Simulation summary

1. amorphous InGaZnO4, O atom (bonded to 1 In and 3 Zn; 3.57 Å from the defect) at interstitial H (charge -1; as a hydroxyl; nearest metals Ga at 2.4 Å, Ga at 2.4 Å, Zn at 2.6 Å, Zn at 3.1 Å and Zn at 3.1 Å): LAK on r2SCAN geometries (remark: such values missed their lab check; a learned potential made the glass; metals trap two of the electrons, and in HSE06 such forms are almost never as stable as charge +1; includes a lasting rearrangement of the glass) oxygen-17 quadrupolar coupling C_Q 3.09 MHz